First-principles data

Within HISS+SOC, a (001) film of ScNbGe (about 7 Å thick (on the ordered crystal's own axes), with As for the outermost Sc) is found to have a calculated E_gap of 0.00 eV.
Within LDA, WTa (110) [Fd-3m, cubic] (9.1 Å film) (remark: doubtful: it includes the strain energy of another functional's geometry) is found to have a surface energy γ of 3.41 J/m2.
MoTi3Si4 (110) [Cmc2_1, orthorhombic] (11.7 Å film) was studied in BLYP, where its vacuum work function equals 4.22 eV.
CoAg2ScF7 [Imma, orthorhombic] was studied in r2SCAN (remark: not the ground state; doubtful: the run may have ended in a false, metastable or unconverged electronic or spin state), where its maximum local spin moment equals 2.657 μB.
A neutral O vacancy (site 3 of 6) in ZrHf3O8 [Pmm2, orthorhombic] (24-atom cell, from the pure elements) was studied in LDA (remark: doubtful: it includes the strain energy of another functional's geometry), where its formation energy equals 6.82 eV.
A Cd-for-In substitution in AlInZrHf [P4mm, tetragonal] (1 in 8) was studied in HSE03, where its density of states within about 0.4 eV of the Fermi energy equals 0.576 states/eV per atom.
Within RS-DDH, Cd5S4Se [I-4, tetragonal] is found to have a calculated largest eigenvalue gap in the neighborhood of the Fermi level of 2.258 eV and a calculated gap between the highest occupied and lowest unoccupied levels of 2.258 eV.
A neutral N vacancy (site 8 of 8) in In3Sc2Y3N8 [Cm, monoclinic] (32-atom cell) was studied in HSE06, where its calculated largest eigenvalue gap in the neighborhood of the Fermi level equals 1.051 eV and its calculated gap between the highest occupied and lowest unoccupied levels equals 0.000 eV.